Simulation summary

WC predicts that K8NaLi3Sb4 [Imm2] (remark: doubtful: it includes the strain energy of another functional's geometry) has a formation energy per atom of -0.52 eV/atom.
Stillinger-Weber (force field) predicts that zinc sulfide [P3m1] (-2.4% biaxial strain in (11-20), no Poisson relaxation) has an E_strain of 16.02 meV/atom and an average in-plane normal stress (+ tensile, − compressive) of -6.426 GPa.